| crystal | space group | system | method | remark | result |
|---|---|---|---|---|---|
| CaCuRuSi₂ | I4̄m2, #119 | - | WC+SOC | - | mean density of states in a window of roughly ±0.2 eV centred on E_F 0.549 states/eV per atom |
| FeCo2Ga3 | P4/mmm | +2% biaxial strain in the (001) plane | r²SCAN | doubtful: the average over energy may be far from the value at the Fermi level itself, and can even change the other way | mean density of states in a window of roughly ±0.2 eV centred on E_F 0.651 states/eV per atom |
| Ge₄Pd₃Sr₂Zn | P4̄m2, #115 | uniaxial strain ε = +1% along [001] | AM05 | - | mean density of states in a window of roughly ±0.2 eV centred on E_F 0.462 states/eV per atom |
| Al₅Co₂Ni₂Rh | P4/mmm, #123 | - | PBEsol | - | mean density of states in a window of roughly ±0.2 eV centred on E_F 0.514 states/eV per atom; G_H 96.21 GPa; Young's modulus (Voigt–Reuss–Hill average) 246.6 GPa; C11 274.3 GPa; C12 142.5 GPa; C13 151.2 GPa |
| Ta5Mn4Ni | P4/mmm | at 8 GPa | PBEsol | - | mean density of states in a window of roughly ±0.2 eV centred on E_F 0.560 states/eV per atom |
| W2Ru5Ir | Amm2 | - | LDA | - | mean density of states in a window of roughly ±0.2 eV centred on E_F 0.867 states/eV per atom |
| Mg₄Sn₃ | Immm, #71 | external pressure of 1.5 GPa | PBEsol | - | mean density of states in a window of roughly ±0.2 eV centred on E_F 0.396 states/eV per atom |
| Cu₈Pt | I4/mmm, #139 | - | WC | - | mean density of states in a window of roughly ±0.2 eV centred on E_F 0.303 states/eV per atom |
| PdSi₂ | C2/m, #12 | - | r²SCAN | - | mean density of states in a window of roughly ±0.2 eV centred on E_F 0.250 states/eV per atom |
| Co₂Mo₃Nb₄ | P3̄m1, #164 | - | HSE06 | - | mean density of states in a window of roughly ±0.2 eV centred on E_F 0.626 states/eV per atom; degree of spin polarisation around E_F 36.12 %; largest local magnetic moment (spin contribution) 1.971 μB |
| BaCu₂InSSe₃ | Cm, #8 | uniaxial strain ε = -4.5% along [010] | HSE06 | - | mean density of states in a window of roughly ±0.2 eV centred on E_F 0.324 states/eV per atom |
| AuInPdZr | F4̄3m, #216 | +2% (111) biaxial strain | SCAN | - | mean density of states in a window of roughly ±0.2 eV centred on E_F 0.429 states/eV per atom; average v_F 6.224 10⁵ m/s |
| SrIr2Si2 | I4/mmm | - | HSEsol | - | mean density of states in a window of roughly ±0.2 eV centred on E_F 0.203 states/eV per atom |
| NiRu₂Si₂Sn | P4/mmm, #123 | - | rMS-RPBEl | - | mean density of states in a window of roughly ±0.2 eV centred on E_F 0.377 states/eV per atom |
| Al₃Co₃MoTa | Pmm2, #25 | - | HSE06 | - | mean density of states in a window of roughly ±0.2 eV centred on E_F 0.280 states/eV per atom; degree of spin polarisation around E_F 32.45 %; largest local magnetic moment (spin contribution) 2.084 μB |
| Al₂Ga₆Y | P6/mmm, #191 | - | PBEsol | - | mean density of states in a window of roughly ±0.2 eV centred on E_F 0.400 states/eV per atom |
| Cd₃FeNi₄ | P4/mmm, #123 | - | r²SCAN | - | mean density of states in a window of roughly ±0.2 eV centred on E_F 0.517 states/eV per atom; degree of spin polarisation around E_F -28.46 %; largest local magnetic moment (spin contribution) 3.179 μB |
| La₅P₄Sb | C2/m, #12 | -1% (001) biaxial strain | r²SCAN | - | mean density of states in a window of roughly ±0.2 eV centred on E_F 0.109 states/eV per atom |
| CoIn₂Sc₃ | P4/mmm, #123 | external pressure of 15 GPa | WC | - | mean density of states in a window of roughly ±0.2 eV centred on E_F 0.554 states/eV per atom |
| Cr₄Ta₅ | I4/mmm, #139 | using the Ta₅W₄ cell parameters | PBEsol | - | mean density of states in a window of roughly ±0.2 eV centred on E_F 1.097 states/eV per atom |
| FeMnPtTi | F4̄3m, #216 | +0.75% (001) biaxial strain | PBEsol | - | mean density of states in a window of roughly ±0.2 eV centred on E_F 0.468 states/eV per atom; average v_F 3.004 10⁵ m/s; degree of spin polarisation around E_F 42.18 %; largest local magnetic moment (spin contribution) 3.287 μB; MCA energy (positive for easy-axis anisotropy) -0.023 meV/atom; magnetocrystalline anisotropy energy density (positive for an easy axis) -0.275 MJ/m³ |
| Ir3Ge | Pm-3m | - | r²SCAN | - | mean density of states in a window of roughly ±0.2 eV centred on E_F 1.076 states/eV per atom; average v_F 2.627 10⁵ m/s; G_H 122.5 GPa; Young's modulus (Voigt–Reuss–Hill average) 323.4 GPa; C11 411.7 GPa; C12 243.5 GPa |
| CuNi | Pm3̄m, #221 | - | r²SCAN | - | mean density of states in a window of roughly ±0.2 eV centred on E_F 1.421 states/eV per atom; average v_F 1.986 10⁵ m/s; degree of spin polarisation around E_F -68.79 %; largest local magnetic moment (spin contribution) 0.228 μB |
| C₂InMgTa₄ | P6̄m2, #187 | using the MgZr₄InC₂ cell parameters | PBEsol | - | mean density of states in a window of roughly ±0.2 eV centred on E_F 0.508 states/eV per atom |